Computed values

With PET-OMat-S (machine-learned potential), we obtain for Cd3Cu2P10 in R3m, rhombohedral (-0.5% uniaxial strain along [1-100]) an energy relative to the unstrained cell of 0.148 meV/atom and a uniaxial stress, positive in tension of -0.527 GPa.

Calculations on ZrNiSi2 in Pmn21 (+1% biaxial strain in the (001) plane, other dimensions held) with MACE-MPA-0 (machine-learned potential) yield an energy relative to the unstrained cell of 3.273 meV/atom and a mean in-plane stress, positive in tension of 3.582 GPa.